First-principles data

clean anatase TiO2(101) surface, surface Ti atom (bonded to 5 O, and to O of the adsorbate; 0.7 Å below the adsorbate-free surface's top heavy atom) beside intact adsorbed CF3COOH, 0.86 nm⁻² coverage by r²SCAN+rVV10 → shortest bond length Ti-O 1.82 Å, longest bond length Ti-O 2.08 Å, bond length Ti-O (to the adsorbate) 2.14 Å